{"formula": "ScCr2Co", "sg": "P4mm", "xc": "DFT (r2SCAN)", "ρ [g/cm^3]": 5.98, "decomposition energy ΔEd (compound minus competing phases) [meV atom⁻¹]": 79, "cohesive energy (E_coh) [eV atom⁻¹]": 4.00, "DOS at the Fermi level [per eV per atom]": 0.30}
{"formula": "Zr2GeN4", "sg": "P2/m", "xc": "DFT (r2SCAN)", "ρ [g/cm^3]": 5.75, "decomposition energy ΔEd (compound minus competing phases) [meV atom⁻¹]": 141, "cohesive energy (E_coh) [eV atom⁻¹]": 6.03, "DOS at the Fermi level [per eV per atom]": 0.05}
{"formula": "V2OCl4", "sg": "P-1", "xc": "r2SCAN+U+rVV10", "ρ [g/cm^3]": 2.75, "decomposition energy ΔEd (compound minus competing phases) [meV atom⁻¹]": 134}
{"formula": "Ba3Fe4Ru2Ge6", "sg": "I4/mmm", "xc": "DFT (r2SCAN)", "ρ [g/cm^3]": 6.55, "cohesive energy (E_coh) [eV atom⁻¹]": 4.37, "DOS at the Fermi level [per eV per atom]": 0.248}